ScMn2 (space group Fd-3m, no. 227), lattice fixed to that of ScOs2 by vdW-DF-cx -> net magnetization 0.35 μ_B/atom
Sc2CuGeO5 (space group P3m1) by BEEF-vdW -> density of states N(E) averaged over approximately E_F ± 0.2 eV 0.403 states/eV per atom, DOS spin polarization near E_F -8.53 %, largest single-site spin moment (m_max) 0.313 Bohr magnetons
CoPt3 (space group P4/nmm, no. 129), lattice fixed to that of CoMn3 by DFT-LDA (remark: doubtful) -> largest single-site spin moment (m_max) 0.657 Bohr magnetons [lab value: unstrained CoPt3 (L1_2 ordered, Pm-3m): ordered moment = 1.64 μB (for Co, bulk, chemically ordered, polarized neutron scattering)]
Cd5SnSe4Te2 (space group Pmm2, no. 25) by PET-MAD-S 1.6 (machine-learned potential) -> formation energy from the elements -0.37 eV atom⁻¹
V2Pt3Zn (space group P4/mmm, no. 123), -0.8% isotropic strain within the (110) plane by PET-OMat-S (machine-learned potential) -> V/N 14.3 Å3/atom
ordered In2.5Ga0.5AlNP3 (space group Cm, no. 8), uniaxially strained by +2% along [001], zero transverse strain by DFT (PBEsol) -> E_strained − E_unstrained 3.446 meV atom⁻¹, uniaxial normal stress (compression negative) 2.719 GPa
BaZnIn (space group C2/m) by r2SCAN meta-GGA -> V/N 29.4 Å3/atom
Re4Fe2PtPd3 (space group P4mm, no. 99), lattice fixed to that of Re4Fe2PtNi3 by r²SCAN-L -> density of states N(E) averaged over approximately E_F ± 0.2 eV 0.854 states/eV per atom, DOS spin polarization near E_F 5.96 %, largest single-site spin moment (m_max) 1.759 Bohr magnetons